At the DD-RSH-CAM level, a copper dopant on a molybdenum site in 2H-MoSe2 (#194) (remark: this method missed its lab check) shows a most positive thermodynamically stable charge state of 0.00 e and a lower end of the stable charge-state range of -2 e.
According to hybrid DFT (HSE06), a calcium dopant on a molybdenum site in 2H-MoTe2 (#194) has a most positive thermodynamically stable charge state of 0.00 e.
At the hybrid DFT (HSE06) level, ruthenium at an interstitial site in cubic GaAl3P4 (#215) (chemically ordered alloy) (remark: a lower state may be missing; a further charge may be stable; this method missed its lab check) shows a most positive thermodynamically stable charge state of 2 e.
According to DD-RSH-CAM, Y on Zn's site in MgZn3Se4 (P-43m) (an ordered alloy) (remark: this method missed its lab check) has a most positive thermodynamically stable charge state of 1 e and a lower end of the stable charge-state range of 0.00 e.
According to r²SCAN with HSE06 band edges, vanadium (V, which isn't a vacancy) on B's site in cubic BAs (F-43m) (remark: a further charge may be stable; this method missed its lab check) has a most positive thermodynamically stable charge state of 1 e and a lower end of the stable charge-state range of -1 e.
According to r²SCAN+rVV10 with HSE06 band edges, lithium at an interstitial site in rhombohedral Bi2Te3 (remark: a lower state may be missing; this method missed its lab check) has a most positive thermodynamically stable charge state of 1 e and a lower end of the stable charge-state range of 0.00 e.
At the r²SCAN with HSE06 band edges level, an aluminum dopant on a scandium site in cubic Sc2O3 (#206) (at the 8a Wyckoff position with 6 O nearest neighbours, average distance 2.12 Å) shows a most positive thermodynamically stable charge state of 2 e.
At the r²SCAN with HSE06 band edges level, a phosphorus dopant on an oxygen site in cubic SrTiO3 (#221) (remark: a charge may not be stable; a further charge may be stable; this method missed its lab check) shows a most positive thermodynamically stable charge state of 7 e.
At the DD-RSH-CAM level, Be on Ga's site in Ga7AlAs8 (F-43m) (an ordered alloy, on the 4a site with 4 As neighbours at a mean 2.46 Å) (remark: this method missed its lab check) shows a most positive thermodynamically stable charge state of 0.00 e and a lower end of the stable charge-state range of -1 e.
According to hybrid DFT (HSE06), a vanadium dopant on a bismuth site in monoclinic BiSbTe3 (#10) (chemically ordered alloy) (remark: a further charge may be stable; this method missed its lab check) has a most positive thermodynamically stable charge state of 0.00 e and a lower end of the stable charge-state range of -1 e.
At the r²SCAN with HSE06 band edges level, a selenium dopant on an oxygen site in yttrium aluminum garnet (Y3Al5O12) (remark: a further charge may be stable; the carriers may be the host's own; a charge may not be stable) shows a most positive thermodynamically stable charge state of 6 e.
At the DD-RSH-CAM level, a cerium dopant on a beryllium site in wurtzite BeO (#186) (remark: not checked against measurements) shows a most positive thermodynamically stable charge state of 2 e.
According to hybrid DFT (HSE06), a platinum dopant on a zinc site in cubic Zn4SeS3 (#215) (chemically ordered alloy) (remark: a further charge may be stable) has a most positive thermodynamically stable charge state of 1 e and a lower end of the stable charge-state range of -2 e.
At the DD-RSH-CAM level, a carbon dopant on a silicon site in β-Si3N4 (#176) shows a most positive thermodynamically stable charge state of 1 e.
According to DD-RSH-CAM, a molybdenum dopant on a germanium site in triclinic Ge4Se3S (#2) (ordered alloy, host site 2i (neighbors: 1 × S, 2 × Se, ⟨d⟩ = 2.53 Å)) has a most positive thermodynamically stable charge state of 1 e.
According to hybrid DFT (HSE06), a hydrogen dopant on a selenium site in rock-salt PbSe (#225) (remark: a further charge may be stable; this method missed its lab check) has a most positive thermodynamically stable charge state of 1 e and a lower end of the stable charge-state range of 0.00 e.
According to r²SCAN with HSE06 band edges, Re on Ga's site in GaAl7N8 (Cm) (an ordered alloy) (remark: a charge may not be stable) has a most positive thermodynamically stable charge state of 4 e.
At the hybrid DFT (HSE06) level, a fluorine dopant on a selenium site in antimonselite (Sb2Se3) (Wyckoff position 4c, coordinated by 3 Sb at an average distance of 2.87 Å) (remark: a further charge may be stable; this method missed its lab check) shows a most positive thermodynamically stable charge state of 1 e and a lower end of the stable charge-state range of -1 e.
According to r²SCAN with HSE06 band edges, interstitial Cl in rhombohedral LaAlO3 (R-3c) (remark: a lower state may be missing; a charge may not be stable; a further charge may be stable; the carriers may be the host's own) has a most positive thermodynamically stable charge state of 3 e.
At the r²SCAN with HSE06 band edges level, a strontium dopant on a zirconium site in HfZrO4 (#65) (remark: a further charge may be stable) shows a most positive thermodynamically stable charge state of 0.00 e and a lower end of the stable charge-state range of -2 e.
At the hybrid DFT (HSE06) level, a cobalt dopant on an aluminum site in cubic Al4Sb3As (#215) (chemically ordered alloy) (remark: this method missed its lab check) shows a most positive thermodynamically stable charge state of 0.00 e and a lower end of the stable charge-state range of -1 e.
According to r²SCAN+rVV10 with HSE06 band edges, a barium dopant on an aluminum site in tetragonal Al2SbAs (#115) (chemically ordered alloy) (remark: this method missed its lab check) has a most positive thermodynamically stable charge state of 1 e and a lower end of the stable charge-state range of -1 e.
At the r²SCAN with HSE06 band edges level, In on Ti's site in anatase TiO2 (I41/amd) (remark: this method missed its lab check) shows a most positive thermodynamically stable charge state of 3 e and a lower end of the stable charge-state range of -1 e.
According to r²SCAN with HSE06 band edges, an iridium dopant on a tin site in ordered inverse spinel Zn2SnO4 (#91) has a most positive thermodynamically stable charge state of 2 e and a lower end of the stable charge-state range of -1 e.
According to hybrid DFT (HSE06), ruthenium at an interstitial site in MgAl2O4 spinel (#227) (remark: a lower state may be missing; a charge may not be stable; the carriers may be the host's own; this method missed its lab check) has a most positive thermodynamically stable charge state of 5 e.
At the r²SCAN with HSE06 band edges level, a scandium dopant on a zinc site in ZnSe (remark: a further charge may be stable; this method missed its lab check) shows a most positive thermodynamically stable charge state of 1 e and a lower end of the stable charge-state range of 0.00 e.
At the DD-RSH-CAM level, a phosphorus dopant on an aluminum site in luzonite Ga3AlAs4 (#215) (chemically ordered alloy) shows a most positive thermodynamically stable charge state of 2 e.
At the r²SCAN+rVV10 with HSE06 band edges level, a hafnium dopant on a magnesium site in cubic Mg3CdTe4 (#215) (chemically ordered alloy) shows a most positive thermodynamically stable charge state of 2 e and a lower end of the stable charge-state range of -1 e.
According to hybrid DFT (HSE06), an iodine dopant on an antimony site in GaSb (remark: a further charge may be stable) has a most positive thermodynamically stable charge state of 2 e and a lower end of the stable charge-state range of 0.00 e.
According to DD-RSH-CAM, a ruthenium dopant on an aluminum site in tetragonal InAlP2 (#115) has a most positive thermodynamically stable charge state of 1 e.
According to r²SCAN with HSE06 band edges, interstitial Fe in ferroelectric LiNbO3 (R3c) (remark: a lower state may be missing; a charge may not be stable; the carriers may be the host's own; a further charge may be stable) has a most positive thermodynamically stable charge state of 6 e.
At the DD-RSH-CAM level, a lanthanum dopant on a zirconium site in tetragonal ZrO2 (remark: this method missed its lab check) shows a most positive thermodynamically stable charge state of 1 e and a lower end of the stable charge-state range of -1 e.